Calculated properties

We ran Tersoff (force field) on 4H-CSi (P6_3mc) (started as P63mc (form 1)) and found that its energy relative to the R3m structure is 0.00 meV/atom.